Calculated properties

Compound; System; Theory; Remark; Initial-state oxygen 1s core-electron binding energy minus its mean value in the film without defects [eV]; O 1s binding energy shift without final-state effects, relative to the same atom in the absence of the defect [eV]
a-InGaZnO4 at a low density of 5.24 g/cm³; "O atom (bonded to 2 Ga and 1 Zn; 3.64 Å from the defect) at interstitial H (charge +1; as a hydroxyl; nearest metals Ga at 2.3 Å, Zn at 2.6 Å, Zn at 2.8 Å, Ga at 3.3 Å and In at 3.5 Å)"; DFT-r2SCAN; "not checked against measurements; a learned potential made the glass; without the cell's charged background, about 0.2 eV higher per unit of positive charge; with the core hole its sign may differ"; 0.07; 0.01